First-principles data

harmonic transition-state theory on r2SCAN+rVV10//rev-vdW-DF2 run on the reaction Ru(CO)5* → Ru(CO)4* + CO* on Ru(0001) precovered with 7.5 H per nm², 1.59 nm² cell (remark: the same calculation in rev-vdW-DF2 missed its lab check on clean surfaces' barriers; a ligand is bound by another atom than usual; it may split as it lands; may be too fast, as any rise to the separated fragments isn't counted) finished: log10 of the forward rate constant in s⁻¹ at 200 °C = 10.1, log10 of the forward rate constant in s⁻¹ at 300 °C = 10.6, log10 of the forward rate constant in s⁻¹ at 400 °C = 10.9
harmonic transition-state theory on rev-vdW-DF2 run on the reaction MoH2Cp2* → MoH2(Cp)* + (Cp)* on Mo(110) precovered with 11.4 H per nm², 1.75 nm² cell (remark: this method missed its lab check on clean surfaces' barriers; an adsorbate's ring lies on the surface, and has nearly left its metal; an adsorbed state may be short-lived; may be too fast, as any rise to the separated fragments isn't counted) finished: log10 of the forward rate constant in s⁻¹ at 200 °C = 10.3, log10 of the forward rate constant in s⁻¹ at 300 °C = 10.7, log10 of the forward rate constant in s⁻¹ at 400 °C = 11.0
harmonic transition-state theory on optB88-vdW//rev-vdW-DF2 run on the reaction IrCp(CO)2* + O* → Ir(cyclo[CCHCHCHCH])(CO)2* + OH* on Ir(100) (remark: the same calculation in rev-vdW-DF2 missed its lab check on barriers; an adsorbate's ring lies on the surface, and has nearly left its metal) finished: base-10 logarithm of the per-site forward rate constant in s⁻¹ at 200 °C and unit coverages = -2.1, base-10 logarithm of the per-site forward rate constant in s⁻¹ at 300 °C and unit coverages = 0.6, base-10 logarithm of the per-site forward rate constant in s⁻¹ at 400 °C and unit coverages = 2.4, log10 of the reverse rate constant in s⁻¹ at 300 °C, per site at unit coverages = -5.1
harmonic transition-state theory on rev-vdW-DF2 run on Rh(CH2CHCH2)(CO)2* → Rh(CO)2* + CH2CHCH2* on CO/Rh(211) (CO precoverage = 7.5 nm⁻²), 1.07 nm² cell (remark: this method missed its lab check on clean surfaces' barriers; the layer rearranges into a higher form than its reference, and a lower one may exist; may be too fast, as any rise to the separated fragments isn't counted) finished: log10 of the forward rate constant in s⁻¹ at 200 °C = 4.8, log10 of the forward rate constant in s⁻¹ at 300 °C = 6.3, log10 of the forward rate constant in s⁻¹ at 400 °C = 7.3, base-10 logarithm of the reaction probability per incident gas molecule at 300 °C, if not blocked by the layer = 0.0